When 2H-MoS2 (P63/mmc) containing 2.3×10²¹ cm⁻³ substitutional P_S defects (6.25% of S sites) (neutral dopants periodically arranged in the layered bulk, cell fixed to the undoped r2SCAN+rVV10 one, spin-orbit interaction omitted) is calculated with TASK on r2SCAN+rVV10 geometries (remark: not checked against measurements), the shift of the valence band maximum on doping, referenced to the host atomic cores is 0.333 eV, the Bloch spectral weight of the VB edge is 81 %, the P contribution to the valence band maximum is 12 %, the EC(doped) − EC(undoped) with the host cores aligned is 0.039 eV, the unfolded weight at the conduction band edge Ec is 90 % and the P contribution to the conduction band minimum is 0.5 %. We ran DFT-r2SCAN on GaAs (F-43m) with Be on 3.7% of the Ga sites (8.1×10²⁰ cm⁻³) (periodic array of neutral dopants, at the undoped r2SCAN lattice, no spin-orbit coupling) (remark: not checked against measurements) and found that its shift of the valence band maximum on doping, referenced to the host atomic cores is 0.050 eV, its Bloch spectral weight of the VB edge is 99 %, its Be contribution to the valence band maximum is 0.6 %, its EC(doped) − EC(undoped) with the host cores aligned is 0.078 eV, its unfolded weight at the conduction band edge Ec is 97 % and its Be contribution to the conduction band minimum is 0.4 %. We ran TASK on r2SCAN geometries on F-43m 3C-SiC with 0.926% Ge occupancy of the Si site (4.5×10²⁰ cm⁻³) (neutral dopants in a periodic supercell, undoped r2SCAN lattice parameters, without SOC) (remark: not checked against measurements) and found that its shift of the valence band maximum on doping, referenced to the host atomic cores is 0.004 eV, its Bloch spectral weight of the VB edge is 100 %, its Ge contribution to the valence band maximum is 0.4 %, its EC(doped) − EC(undoped) with the host cores aligned is 0.007 eV, its unfolded weight at the conduction band edge Ec is 100 % and its Ge contribution to the conduction band minimum is 0.8 %. When Si (Fd-3m) with B on 1.56% of the Si sites (7.7×10²⁰ cm⁻³) (periodic array of neutral dopants, at the undoped r2SCAN lattice, no spin-orbit coupling) is calculated with HSE06 on r2SCAN geometries (remark: not checked against measurements), the shift of the valence band maximum on doping, referenced to the host atomic cores is 0.108 eV, the Bloch spectral weight of the VB edge is 99 %, the B contribution to the valence band maximum is 2.2 %, the EC(doped) − EC(undoped) with the host cores aligned is 0.069 eV, the unfolded weight at the conduction band edge Ec is 100 % and the B contribution to the conduction band minimum is 0.6 %. We ran LAK on r2SCAN geometries on GaAs (space group F-43m) doped with Sn to 1.4×10²¹ cm⁻³ (6.25% substitution of Ga) (neutral dopants in a periodic supercell, undoped r2SCAN lattice parameters, without SOC) (remark: not checked against measurements) and found that its shift of the valence band maximum on doping, referenced to the host atomic cores is -0.068 eV, its Bloch spectral weight of the VB edge is 99 %, its Sn contribution to the valence band maximum is 1.8 %, its EC(doped) − EC(undoped) with the host cores aligned is -0.134 eV, its unfolded weight at the conduction band edge Ec is 96 % and its Sn contribution to the conduction band minimum is 5.9 %. When niobium-doped 2H-MoSe2 (P63/mmc) at a doping level of 5.0×10²⁰ atoms/cm³ (3.12% Mo-site substitution) (neutral dopants periodically arranged in the layered bulk, cell fixed to the undoped r2SCAN+rVV10 one, spin-orbit interaction omitted) is calculated with r2SCAN on r2SCAN+rVV10 geometries (remark: not checked against measurements), the shift of the valence band maximum on doping, referenced to the host atomic cores is 0.051 eV, the Bloch spectral weight of the VB edge is 97 %, the Nb contribution to the valence band maximum is 2.8 %, the EC(doped) − EC(undoped) with the host cores aligned is 0.025 eV, the unfolded weight at the conduction band edge Ec is 98 % and the Nb contribution to the conduction band minimum is 0.6 %. When F-43m SiGe containing 2.2×10²⁰ cm⁻³ of C_Ge defects (0.926% of Ge sites) (periodically doped ordered alloy, neutral impurities, r2SCAN cell parameters from before doping, excluding SOC) is calculated with LAK on r2SCAN geometries (remark: not checked against measurements), the shift of the valence band maximum on doping, referenced to the host atomic cores is -0.004 eV, the Bloch spectral weight of the VB edge is 98 %, the C contribution to the valence band maximum is 0.3 %, the EC(doped) − EC(undoped) with the host cores aligned is -0.008 eV, the unfolded weight at the conduction band edge Ec is 98 % and the C contribution to the conduction band minimum is 0.4 %. When 2H-MoSe2 (P63/mmc) containing 2.0×10²¹ cm⁻³ substitutional Cl_Se defects (6.25% of Se sites) (neutral dopants periodically arranged in the layered bulk, cell fixed to the undoped r2SCAN+rVV10 one, spin-orbit interaction omitted) is calculated with LAK on r2SCAN+rVV10 geometries (remark: not checked against measurements; its carriers are neither clearly free nor bound), the shift of the valence band maximum on doping, referenced to the host atomic cores is -0.070 eV, the Bloch spectral weight of the VB edge is 96 %, the Cl contribution to the valence band maximum is 0.5 % and the valence band edge spin splitting (minority minus majority) is 0.104 eV.